First-principles data

Formula & Space group & Method & Remark & Highest zone-center phonon frequency [cm-1] \\
\hline
TiNiSi₄ & R3̄m & DFT (PBEsol) & without LO-TO splitting & 418 \\